Simulation summary

amorphous Si3N4 with 4.3 NH2 and 4.3 NH per nm², etch step (*N)2(*NH)SiF + HF(g) + HF(g) → (*N)2SiF2 + *NH2 + HF(g) (HF breaking the Si-N back bond (to *NH), with a second HF as the proton's relay), at the Si that starts bonded to F at 1.61, N at 1.70, N at 1.78 and N at 1.82 Å, whose 1.70 Å bond breaks, 1.16 nm² cell
functional: rev-vdW-DF2//r²SCAN+rVV10
remark: r2SCAN+rVV10 missed its lab check on barriers; a higher saddle may lie on the way; a proton is already shared or passed in the adsorbed state; its edge-sharing tetrahedra may be unusually reactive; one patch of a glass that a learned potential made; one site of one small amorphous model; the path runs on past a lower adduct; the saddle covers only a later part of the step; the surface is metastable, as it has a lower form
barrier height ΔE‡ above the adsorbed pre-reaction complex: 2.40 eV
effective barrier (largest energy rise from an earlier to a later state along the pathway, including desorption): 2.93 eV

the reaction MoO(acac)* → MoO* + acac* on Mo(321), acac: acetylacetonate
functional: harmonic transition-state theory on rev-vdW-DF2
remark: this method missed its lab check on barriers
lg(k_fwd/s⁻¹) at 200 °C: 6.0
lg(k_fwd/s⁻¹) at 300 °C: 7.3
lg(k_fwd/s⁻¹) at 400 °C: 8.2
log10 of the reverse rate constant in s⁻¹ at 300 °C, per site at unit coverages: 9.0

gas-phase ion-pair formation e⁻ + IrCp(CO)(thf) → IrCp(CO)⁻ + THF⁺ + e⁻, thf: tetrahydrofuran
functional: r²SCAN-D4//ωB97X-D3(BJ)
remark: not checked against measurements
thermodynamic energy threshold E_thr at 0 K: 8.37 eV

aqueous cleavage of the Si-H bond of SiH2(NH2)-H (a cluster model of hydrogen-rich nitride or polysilazane) by F⁻, 3 further explicit waters, etchant at 1 mol/L, associative path
functional: ωB97M-V/SMD//B3LYP-D4
remark: this method missed its lab check; the change with temperature is unreliable
Gibbs free energy barrier at 80 °C (largest rise from the reactants or any preceding minimum): 75.4 kJ/mol
decadic logarithm of the Eyring–Polanyi rate per bond in s⁻¹ at 80 °C with etchant at 1 mol dm⁻³: 1.7